Computed values

Formula & Symmetry & Case & Functional & Remark & Result \\
\hline
trigonal GePbCSn & P3m1 & - & GGA-PBE & - & calculated density 7.364 g/cm3; average nearest-neighbor distance 2.380 Å; lattice constant a 3.498 Å; c 8.734 Å; mean distance between the Pb site and its first-shell neighbors 2.388 Å \\
rhombohedral mercury phosphide (Hg$_{4}$P) & R$\bar{3}$m & - & GGA-PBE & - & formation energy from the elements 0.34 eV atom⁻¹ \\
Mg3Cd2Zn3S8 & Cmm2 & - & PET-OMat-S (machine-learned potential) & without LO-TO splitting & top zone-centre optical mode 370 cm-1 \\
hexagonal Sr-Au compound SrAu$_{5}$ & P6/mmm & - & r²SCAN & doubtful: it includes the strain energy of another functional's geometry & formation energy from the elements -0.46 eV atom⁻¹ \\
iron(II) chromate & - & 2D form, uniaxial strain ε$_{yy}$ = -3%, y in-plane and ⊥ shortest lattice vector & PBE+U & - & electronic DOS in a window of about ±0.2 eV centered on the Fermi energy 0.142 states/eV per atom; spin polarisation of the electronic states near the Fermi level 100 %; highest spin magnetic moment among all atomic sites 3.408 Bohr magnetons \\
monoclinic tungsten molybdenum nitride (WMo$_{2}$N$_{3}$) & C2/m & - & r²SCAN & - & electronic DOS in a window of about ±0.4 eV centered on the Fermi energy 0.445 states/eV per atom \\
hexagonal zirconium molybdenum nitride (ZrMoN$_{2}$) & P$\bar{6}$m2 & -1.5% (0001) biaxial strain & PET-MAD-S 1.6 (machine-learned potential) & - & E$_{strain}$ 8.330 meV per atom; half-trace of the in-plane stress tensor (compression negative) -8.112 GPa \\
trigonal ordered SnS$_{1.5}$Se$_{0.5}$ & P3m1 & -1% (0001) biaxial strain & PET-OMat-S+D3(BJ) (machine-learned potential) & - & V/N 23.2 Å³ per atom \\
tetragonal ordered Zr$_{0.5}$Hf$_{0.5}$O$_{2}$ & P4/mmm & - & GGA-PBE & - & V/N 11.1 Å³ per atom \\
trigonal Sn$_{4}$C$_{3}$Ge & P3m1 & +1.5% strain applied along the [0001] axis & rev-vdW-DF2 & - & lattice constant a 3.698 Å; c 12.88 Å; calculated density 6.351 g/cm3; average nearest-neighbor distance 2.265 Å; smallest first-neighbour distance of germanium 2.572 Å; distance from Ge to its farthest first-shell neighbor 2.713 Å \\
monoclinic ordered W$_{0.25}$Mo$_{0.75}$S$_{1.25}$Se$_{0.75}$ & Pm & +2% strain applied along the [010] axis & HSE06@PBE & - & computed band-gap energy 1.21 eV \\
monoclinic ordered AsTa$_{0.5}$Nb$_{0.5}$O$_{4}$ & Pm & - & optB88-vdW & - & computed direct gap E$_{g}$,dir 2.069 eV \\
TlBiMo2O6 & Pmm2 & - & LDA & - & computed band-gap energy 0.00 eV \\
monoclinic In$_{4}$Ga$_{2}$P$_{3}$As$_{3}$ & Cm & uniaxial strain ∥ [001]: +2%, transverse dimensions constant & r²SCAN & - & computed direct gap E$_{g}$,dir 0.490 eV \\
orthorhombic Au-Pt-Al compound AuPtAl$_{4}$ & Cccm & - & revPBE & doubtful: it includes the strain energy of another functional's geometry & formation energy from the elements -0.42 eV atom⁻¹ \\
orthorhombic manganese iron germanide (Mn$_{2}$FeGe) & Ama2 & uniaxial strain ∥ [001]: -4.5%, transverse dimensions constant & GGA-PBE & - & total magnetic moment per atom 1.17 μB/atom \\